First-principles data

According to detailed balance with unit sticking on rev-vdW-DF2, Rh(CH₂CHCH₂)₃/RhAl(110) with mixed Al/Rh termination (remark: this method missed its lab check on binding energies) has a log10 k_des (s⁻¹) at 200 °C of 9.3, a log10 k_des (s⁻¹) at 300 °C of 10.7 and a log10 k_des (s⁻¹) at 400 °C of 11.6.

According to detailed balance with unit sticking on optB88-vdW//rev-vdW-DF2, Al(CH3CH(CH2)CH3)2(N(CH3)2) adsorbed on Al/Sc-terminated Al3Sc(111) (remark: the same calculation in rev-vdW-DF2 missed its lab check on binding energies) has a log10 k_des (s⁻¹) at 200 °C of -2.3, a log10 k_des (s⁻¹) at 300 °C of 1.6 and a log10 k_des (s⁻¹) at 400 °C of 4.2.

At the detailed balance with unit sticking on optB88-vdW//rev-vdW-DF2 level, cyclo-C(CHCH₃)CHCHCHCH adsorbed on the Al/Co-terminated CoAl(110) surface (remark: the same calculation in rev-vdW-DF2 missed its lab check on binding energies) shows a log10 k_des (s⁻¹) at 200 °C of -4.7, a log10 k_des (s⁻¹) at 300 °C of -0.7 and a log10 k_des (s⁻¹) at 400 °C of 2.1.

According to detailed balance with unit sticking on optB88-vdW//rev-vdW-DF2, Al(C₂H₅)₂Br adsorbate on Al₃Ta(110), Al-terminated (remark: the same calculation in rev-vdW-DF2 missed its lab check on binding energies; some starts fell apart, so it may be short-lived) has a log10 k_des (s⁻¹) at 200 °C of 0.3, a log10 k_des (s⁻¹) at 300 °C of 3.4 and a log10 k_des (s⁻¹) at 400 °C of 5.5.

According to detailed balance with unit sticking on rev-vdW-DF2, MoH2Cp2 adsorbed on Si-terminated hexagonal MoSi2(10-11) (remark: this method missed its lab check on binding energies) has a log10 k_des (s⁻¹) at 200 °C of 4.5, a log10 k_des (s⁻¹) at 300 °C of 6.7 and a log10 k_des (s⁻¹) at 400 °C of 8.2.

At the detailed balance with unit sticking on optB88-vdW//rev-vdW-DF2 level, CH₃CH₂CHCH₂ on Rh(211) (remark: the same calculation in rev-vdW-DF2 missed its lab check on binding energies) shows a log10 k_des (s⁻¹) at 200 °C of -0.7, a log10 k_des (s⁻¹) at 300 °C of 2.5 and a log10 k_des (s⁻¹) at 400 °C of 4.7.

At the detailed balance with unit sticking on rev-vdW-DF2 level, (CH3)2NNH2 adsorbed on Hf/N-terminated HfN(100) (remark: this method missed its lab check on binding energies; the program warned about an electronic state) shows a log10 k_des (s⁻¹) at 200 °C of 3.5, a log10 k_des (s⁻¹) at 300 °C of 6.0 and a log10 k_des (s⁻¹) at 400 °C of 7.7.

According to detailed balance with unit sticking on RPBE//rev-vdW-DF2, I adatom on the Al-terminated (110) surface of Al₃Ti (remark: the same calculation in rev-vdW-DF2 missed its lab check on binding energies) has a log10 k_des (s⁻¹) at 200 °C of -10.3, a log10 k_des (s⁻¹) at 300 °C of -6.1 and a log10 k_des (s⁻¹) at 400 °C of -3.1.

At the detailed balance with unit sticking on r²SCAN+rVV10//rev-vdW-DF2 level, CH₃CH(CH₃)NH₂ adsorbate on CoSi₂(111), Si-terminated (remark: the same calculation in rev-vdW-DF2 missed its lab check on binding energies) shows a log10 k_des (s⁻¹) at 200 °C of 2.3, a log10 k_des (s⁻¹) at 300 °C of 4.7 and a log10 k_des (s⁻¹) at 400 °C of 6.5.

According to detailed balance with unit sticking on RPBE//rev-vdW-DF2, NH3 adsorbed on Si-terminated NiSi2(111) (remark: the same calculation in rev-vdW-DF2 missed its lab check on binding energies) has a log10 k_des (s⁻¹) at 200 °C of 12.3, a log10 k_des (s⁻¹) at 300 °C of 12.8 and a log10 k_des (s⁻¹) at 400 °C of 13.1.

According to detailed balance with unit sticking on rev-vdW-DF2, MoCl₄ on Mo(111) (remark: this method missed its lab check on binding energies; some starts fell apart, so it may be short-lived) has a log10 k_des (s⁻¹) at 200 °C of -41.4, a log10 k_des (s⁻¹) at 300 °C of -31.0 and a log10 k_des (s⁻¹) at 400 °C of -23.8.

According to detailed balance with unit sticking on rev-vdW-DF2, WOI on W(110) (remark: this method missed its lab check on binding energies) has a log10 k_des (s⁻¹) at 200 °C of -53.9, a log10 k_des (s⁻¹) at 300 °C of -41.2 and a log10 k_des (s⁻¹) at 400 °C of -32.4.

According to detailed balance with unit sticking on optB88-vdW//rev-vdW-DF2, CO* on TiSi₂(131) (C54 phase, Si/Ti termination, cell with a < b < c) (remark: the same calculation in rev-vdW-DF2 missed its lab check on binding energies) has a log10 k_des (s⁻¹) at 200 °C of -2.1, a log10 k_des (s⁻¹) at 300 °C of 1.1 and a log10 k_des (s⁻¹) at 400 °C of 3.4.

According to detailed balance with unit sticking on r²SCAN+rVV10//rev-vdW-DF2, SiI3CH2CHCH2 adsorbed on Co/Si-terminated CoSi(100) (remark: the same calculation in rev-vdW-DF2 missed its lab check on binding energies; the slab's lower magnetic state isn't used) has a log10 k_des (s⁻¹) at 200 °C of -7.8, a log10 k_des (s⁻¹) at 300 °C of -3.0 and a log10 k_des (s⁻¹) at 400 °C of 0.3.

At the detailed balance with unit sticking on rev-vdW-DF2 level, CH₃NCH₂ adsorbed on Si-terminated PtSi(011) (axes b < a < c) (remark: this method missed its lab check on binding energies) shows a log10 k_des (s⁻¹) at 200 °C of -2.6, a log10 k_des (s⁻¹) at 300 °C of 0.8 and a log10 k_des (s⁻¹) at 400 °C of 3.2.

According to detailed balance with unit sticking on optB88-vdW//rev-vdW-DF2, CH3N(CH3)CH2C(CH3)O adsorbed on Ni-terminated δ-Ni2Si(100) (axes b < a < c) (remark: the same calculation in rev-vdW-DF2 missed its lab check on binding energies) has a log10 k_des (s⁻¹) at 200 °C of -1.1, a log10 k_des (s⁻¹) at 300 °C of 2.5 and a log10 k_des (s⁻¹) at 400 °C of 5.0.

At the detailed balance with unit sticking on rev-vdW-DF2 level, cyclo[C(CHCH₃)CHCHCHCH] adsorbed on the mixed Ru/Si-terminated (110) surface of CsCl-type RuSi (remark: this method missed its lab check on binding energies) shows a log10 k_des (s⁻¹) at 200 °C of 0.8, a log10 k_des (s⁻¹) at 300 °C of 3.8 and a log10 k_des (s⁻¹) at 400 °C of 5.9.

According to detailed balance with unit sticking on optB88-vdW//rev-vdW-DF2, SiF₃I on tetragonal WSi₂(112) with Si termination (remark: the same calculation in rev-vdW-DF2 missed its lab check on binding energies) has a log10 k_des (s⁻¹) at 200 °C of 11.9, a log10 k_des (s⁻¹) at 300 °C of 12.5 and a log10 k_des (s⁻¹) at 400 °C of 12.9.

At the detailed balance with unit sticking on r²SCAN+rVV10//rev-vdW-DF2 level, SiH3Br adsorbed on Si-terminated Mo3Si(110) (remark: the same calculation in rev-vdW-DF2 missed its lab check on binding energies; some starts fell apart, so it may be short-lived) shows a log10 k_des (s⁻¹) at 200 °C of -1.3, a log10 k_des (s⁻¹) at 300 °C of 1.8 and a log10 k_des (s⁻¹) at 400 °C of 4.0.

According to detailed balance with unit sticking on rev-vdW-DF2, Ru(dmbd)(CO)3 adsorbed on Ru(10-15) (dmbd: 2,3-dimethylbutadiene) (remark: this method missed its lab check on binding energies) has a log10 k_des (s⁻¹) at 200 °C of -22.8, a log10 k_des (s⁻¹) at 300 °C of -15.1 and a log10 k_des (s⁻¹) at 400 °C of -9.8.

At the detailed balance with unit sticking on RPBE//rev-vdW-DF2 level, SiClI₃ adsorbate on Mo₅Si₃(110), Si-terminated (remark: the same calculation in rev-vdW-DF2 missed its lab check on binding energies; some starts fell apart, so it may be short-lived) shows a log10 k_des (s⁻¹) at 200 °C of 11.7, a log10 k_des (s⁻¹) at 300 °C of 12.7 and a log10 k_des (s⁻¹) at 400 °C of 13.3.

According to detailed balance with unit sticking on optB88-vdW//rev-vdW-DF2, Al(N(CH₃)₂)2Cl/γ-TiAl(110) (Al-terminated) (remark: the same calculation in rev-vdW-DF2 missed its lab check on binding energies) has a log10 k_des (s⁻¹) at 200 °C of -9.9, a log10 k_des (s⁻¹) at 300 °C of -4.8 and a log10 k_des (s⁻¹) at 400 °C of -1.2.

According to detailed balance with unit sticking on r²SCAN+rVV10//rev-vdW-DF2, N₂ adsorbate on NbSi₂(101̄2), Si-terminated (remark: the same calculation in rev-vdW-DF2 missed its lab check on binding energies) has a log10 k_des (s⁻¹) at 200 °C of 11.1, a log10 k_des (s⁻¹) at 300 °C of 11.8 and a log10 k_des (s⁻¹) at 400 °C of 12.3.

At the detailed balance with unit sticking on r²SCAN+rVV10//rev-vdW-DF2 level, Hdmap adsorbed on Ni/Si-terminated NiSi(111) (Hdmap: 1-dimethylamino-2-propanol) (remark: the same calculation in rev-vdW-DF2 missed its lab check on binding energies) shows a log10 k_des (s⁻¹) at 200 °C of 2.8, a log10 k_des (s⁻¹) at 300 °C of 5.4 and a log10 k_des (s⁻¹) at 400 °C of 7.2.

At the detailed balance with unit sticking on optB88-vdW//rev-vdW-DF2 level, AlH3 adsorbed on Al/Ir-terminated IrAl(110) (remark: the same calculation in rev-vdW-DF2 missed its lab check on binding energies; a bond is so stretched that an adsorbate may be little more than its pieces) shows a log10 k_des (s⁻¹) at 200 °C of -20.3, a log10 k_des (s⁻¹) at 300 °C of -14.0 and a log10 k_des (s⁻¹) at 400 °C of -9.6.

According to detailed balance with unit sticking on RPBE//rev-vdW-DF2, AlH2Cp adsorbed on Al-terminated θ-CuAl2(001) (remark: the same calculation in rev-vdW-DF2 missed its lab check on binding energies) has a log10 k_des (s⁻¹) at 200 °C of 6.4, a log10 k_des (s⁻¹) at 300 °C of 8.2 and a log10 k_des (s⁻¹) at 400 °C of 9.5.

At the detailed balance with unit sticking on r²SCAN+rVV10//rev-vdW-DF2 level, iPr-dad adsorbed on Ni(111) (iPr-dad: 1,4-diisopropyl-1,4-diazabutadiene) (remark: the same calculation in rev-vdW-DF2 missed its lab check on binding energies) shows a log10 k_des (s⁻¹) at 200 °C of -13.8, a log10 k_des (s⁻¹) at 300 °C of -8.0 and a log10 k_des (s⁻¹) at 400 °C of -3.9.

At the detailed balance with unit sticking on r²SCAN+rVV10//rev-vdW-DF2 level, cyclo[CH(CH2CH3)CH2CH2CH2CH2] adsorbed on Al/Ni-terminated NiAl(110) (remark: the same calculation in rev-vdW-DF2 missed its lab check on binding energies) shows a log10 k_des (s⁻¹) at 200 °C of 10.8, a log10 k_des (s⁻¹) at 300 °C of 11.7 and a log10 k_des (s⁻¹) at 400 °C of 12.4.

According to detailed balance with unit sticking on RPBE//rev-vdW-DF2, HI adsorbed on Si-terminated HfSi(210) (axes b < c < a) (remark: the same calculation in rev-vdW-DF2 missed its lab check on binding energies) has a log10 k_des (s⁻¹) at 200 °C of 12.5, a log10 k_des (s⁻¹) at 300 °C of 12.9 and a log10 k_des (s⁻¹) at 400 °C of 13.1.

According to detailed balance with unit sticking on r²SCAN+rVV10//rev-vdW-DF2, CH₃NCH₂/ScSi(010) (Sc/Si-terminated, axis convention c < a < b) (remark: the same calculation in rev-vdW-DF2 missed its lab check on binding energies; the program warned about an electronic state) has a log10 k_des (s⁻¹) at 200 °C of -2.7, a log10 k_des (s⁻¹) at 300 °C of 0.7 and a log10 k_des (s⁻¹) at 400 °C of 3.0.

According to detailed balance with unit sticking on optB88-vdW//rev-vdW-DF2, SiI3N(CH3)2 adsorbed on Si-terminated ZrSi2(021) (axes c < a < b) (remark: the same calculation in rev-vdW-DF2 missed its lab check on binding energies; some starts fell apart, so it may be short-lived) has a log10 k_des (s⁻¹) at 200 °C of 6.8, a log10 k_des (s⁻¹) at 300 °C of 8.7 and a log10 k_des (s⁻¹) at 400 °C of 10.1.

At the detailed balance with unit sticking on RPBE//rev-vdW-DF2 level, AlH2Cp adsorbed on Al-terminated RuAl(100) (remark: the same calculation in rev-vdW-DF2 missed its lab check on binding energies) shows a log10 k_des (s⁻¹) at 200 °C of 2.0, a log10 k_des (s⁻¹) at 300 °C of 4.8 and a log10 k_des (s⁻¹) at 400 °C of 6.7.